Calculated properties

PBEsol gives monoclinic BaSrLaTaO6 (Cm) a Γ-point frequency of the computational cell's topmost phonon branch of 766.8 cm^-1.
r2SCAN gives hexagonal Hf2GeN (P63/mmc) (under biaxial strain of -2.4% in the (0001) plane) a unit-cell parameter a of 3.167 angstrom, a c lattice constant of 13.67 angstrom, a density of 12.41 g/cm3, a mean nearest-neighbour distance of 2.378 angstrom, a shortest bond length from Hf to its first coordination sphere of 2.234 angstrom and a longest Hf bond length in the first coordination shell of 2.234 angstrom.